| formula | space group | system | method | remark | result |
|---|---|---|---|---|---|
| MnFe4Al3 | No. 123 | - | DFT (PBEsol) | doubtful | spin polarization near E_F -0.58 % |
| BaCrS3 | P63/mmc | Yb substituting for Ba, 16.7% Yb | r2SCAN meta-GGA | 4f moments left out | DOS near E_F (about ±0.4 eV) 0.513 states/eV per atom; spin polarization near E_F 69.26 %; total spin magnetic moment of the cell 13.05 Bohr magnetons; highest spin magnetic moment among all atomic sites 2.682 Bohr magnetons |
| Nb3Si2 | No. 127 | (100) surface, 10.1 Å film | optB88-vdW | - | WF 4.6 eV |
| Ba2Mg2AsPH2 | No. 157 | - | HSE06 hybrid DFT | - | V/N 22 Å3/atom |
| NbCoGe | No. 216 | point defect W(Nb), 1 in 8 | RS-DDH | - | theoretical widest gap in the density of states around E_F 1.151 eV; theoretical highest occupied to lowest unoccupied eigenvalue gap 0.000 eV |
| Pd3Se | No. 82 | (100) surface, 12.6 Å film | PET-OMAD-S (machine-learned potential) | doubtful: the cells may differ in a second way, such as a distortion that only some of them made, so their differences needn't come from the stated change | surface energy per unit area 0.8 J/m2 |
| Ti4CP2N | No. 164 | (11-20) surface, 6.3 Å film | DFT-LDA | - | WF 4.1 eV |
| CuAsTe3 | No. 36 | (110) surface, 12.4 Å film | HSE06 hybrid DFT | - | theoretical VBM–CBM gap 0.5 eV |
| Pd3Sn2S2 | No. 199 | - | r2SCAN meta-GGA | - | a 8.220 Å |
| Ba2SrMnS6 | Fm-3m | - | PBEsol+DMFT | - | largest lasting magnetic moment of any d shell in the paramagnetic regime 3.001 Bohr magnetons; largest equal-time local magnetic moment of any d shell 3.245 Bohr magnetons |
| ScInGaN3 | No. 12 | neutral point defect H(i), 24-atom cell, from the pure elements | LAK | doubtful: it includes the strain energy of another functional's geometry | defect formation enthalpy ΔH_f 2.4 eV |
| TlGeSbBr6 | No. 149 | - | evGW@r2SCAN | - | theoretical widest gap in the density of states around E_F 3.534 eV; theoretical highest occupied to lowest unoccupied eigenvalue gap 3.534 eV |
| MgGeSb2 | No. 156 | (11-20) surface, 8.9 Å film | PET-OMAD-S (machine-learned potential) | - | surface energy per unit area 0.3 J/m2 |
| YPd2Si2 | No. 139 | point defect Pt(Pd), 25% Pt | HSE06 hybrid DFT | - | DOS near E_F (about ±0.4 eV) 0.391 states/eV per atom |
| In6Ga2Bi | No. 12 | (100) surface, 9.6 Å film | vdW-DF3-opt1 | - | WF 4.1 eV |
| IrNi | I41/amd | (001) surface, 5.6 Å film | r2SCAN+rVV10 | - | WF 5.4 eV |